- ZnO, complex of Ag at the Zn position and a Zn vacancy, charge +1, spin 1, about C1 symmetry, nucleus: Zn with 4 O at 1.94 to 2.02 Å, 3.97 Å from the atom with the most spin: HSE06 (remark: the ground state is unsure; the isotropic part lacks core polarization) isotropic ⁶⁷Zn hyperfine coupling a -10.5 MHz, axial ⁶⁷Zn hyperfine coupling b (A∥ = a + 2b) -1.02 MHz